HZO [Pc, no. 7], strontium–tantalum defect pair (Sr_{Hf}–Ta_{Hf}), polar orthorhombic phase, Hf and Zr in alternate (001) planes, charge -2, spin 1/2, about C1 symmetry, nucleus: Sr with 8 O at 2.26 to 3.08 Å, part of the defect, 3.52 Å from the atom with the most spin | HSE06 (remark: the isotropic part lacks core polarization) | isotropic ⁸⁷Sr hyperfine coupling a: 0.19 MHz | axial ⁸⁷Sr hyperfine coupling b (A∥ = a + 2b): -0.06 MHz
tetragonal strontium titanate, substitutional palladium impurity at the titanium site (Pd_{Ti}), charge -1, spin 1/2, about C1 symmetry, nucleus: Sr with 12 O at 2.56 to 2.90 Å, 3.39 Å from the atom with the most spin | PBEsol on HSE06 geometries (remark: some of the distortion may be the host's own; the isotropic part lacks core polarization) | isotropic ⁸⁷Sr hyperfine coupling a: 0.56 MHz | axial ⁸⁷Sr hyperfine coupling b (A∥ = a + 2b): -0.04 MHz